Formula & Space group & Case & Theory & B$_0$ [GPa] \\
\hline
AsCuMgPY & #156 & 1/1 SL & DFT (r2SCAN) & 86 \\
BiInTe$_2$ & #166 & - & PET-OMAD-S+D3(BJ) (machine-learned potential) & 43 \\
fluorite-type In$_2$Pt & - & - & HSE12s & 107 \\
BaCu$_2$In$_2$Mg$_4$Sr & #99 & 1/1 SL & MACE-MPA-0 (machine-learned potential) & 33 \\
Mo6MgCd & Pm-3 & 1 + 1 superlattice & DFT (PBEsol) & 214 \\
Fe2PtPdSiGe & P4mm & 1 + 1 superlattice & PET-OMat-S (machine-learned potential) & 167 \\
Cu$_6$InSn & #187 & 1/1 SL & SevenNet-0 (machine-learned potential) & 108 \\
SrCuP & P-6m2 & - & HSE12 & 68 \\
Fe$_4$GeSiTi$_2$ & #123 & 1/1 SL & PET-OMat-S+D3(BJ) (machine-learned potential) & 235 \\
Cu$_2$MoTaTi$_2$ & #11 & 2/2 SL & EAM (force field) & 125 \\
AlNi$_2$Sn$_2$ & #164 & - & PET-OMat-S (machine-learned potential) & 86 \\
AsPSbY$_3$ & #123 & 1/1 SL & PET-OMAD-S (machine-learned potential) & 75 \\